Compound; Case; Method; Remark; +3/+1 CTL referenced to the VBM of amorphous In2O3 [eV]
Sn replacing In near the interface of an amorphous HfO2 layer on amorphous In2O3; 3.0 Å into the a-In2O3 from interface 1; TASK; "one site in one model; the glass itself may hold the carrier; includes a wider rearrangement of the stack; the same calculation in HSE06 missed its lab check"; 0.57